Task: estimate the r2SCAN result for Sr$_{2}$Gd$_{2}$Ge$_{2}$O in No. 139.
Answer: NN Gd–O separation 2.35 Å, NN Sr–O separation 2.91 Å and NN Gd–Ge separation 3.12 Å

Q: What does r2SCAN give for the Ba-Cu-Al compound BaCuAl$_{2}$ in No. 166?
A: The NN Cu–Al separation is 2.53 Å and the NN Ba–Al separation is 3.58 Å.

Q: What does r²SCAN+rVV10 give for Y$_{6}$As$_{2}$Te$_{3}$Se in No. 12?
A: The NN Y–As separation is 2.82 Å, the NN Y–Se separation is 2.87 Å and the NN Y–Te separation is 3.11 Å.

Task: estimate the r²SCAN+rVV10 result for the rubidium gallium chloride Rb$_{3}$GaCl$_{6}$ in No. 36.
Answer: NN Ga–Cl separation 2.16 Å and NN Rb–Cl separation 3.17 Å